First-principles data

amorphous Al2O3 on amorphous InGa3Zn2O8, O atom (bonded to 4 Al at 1.87 to 2.25 Å; 2.5 Å into the amorphous Al2O3 from the interface) in a stack | r2SCAN ΔSCF on HSE06 geometries (remark: atoms' shifts narrowly missed their lab check; one small model of the interface) | E$_{B}$ − ⟨E$_{B}$⟩ for O 1s (average taken inside the amorphous Al$_{2}$O$_{3}$): 0.96 eV
hydroxylated wurtzite ZnO(0001) surface with 5.6 OH per nm² in bridge sites, surface O atom (bonded to H and Zn, and to Al of the adsorbate; 0.6 Å above the adsorbate-free surface's top heavy atom; one of 2 alike) beside intact adsorbed AlCl3, surface coverage 0.92 nm⁻² | PBEsol ΔSCF on r2SCAN+rVV10 geometries (remark: its lab check passed, but had no case like this; the slab has an unscreened polarization field; partly dissociated, with a bond stretched by over 18%; the slab's own field lowers the top's lines by roughly 0.2 eV against the substrate's; at best metastable, as a reacted form is lower; a bond of the surface opens) | O 1s binding energy (referenced to the vacuum level of the adsorbate-free surface, calibrated to one measured line): 535.31 eV | O 1s CLS relative to the substrate component: 1.78 eV
F-terminated m-HfO$_{2}$($\bar{1}$11) (18.3 F nm⁻²), ligand transfer F* + AlCl(CH3)2 → Cl* + AlF(CH3)2, which hands Cl to a top Hf atom (originally bonded to 5 F and 3 O), simulation cell with a 1.31 nm² cross-section parallel to the surface | rev-vdW-DF2//r2SCAN+rVV10 (remark: not checked against measurements; the starting site has a lower form; the surface is metastable, as it has a lower form) | energy of the most strongly bound state found relative to the separated reactants: -1.37 eV
electron-impact ion-pair formation MoO$_{2}$Cl$_{2}$(THF) → MoO$_{2}$Cl(THF)⁺ + Cl⁻ in the gas phase, thf: tetrahydrofuran | PBE0-D3(BJ)//ωB97X-D3(BJ) (remark: not checked against measurements) | thermochemical threshold at 0 K: 6.80 eV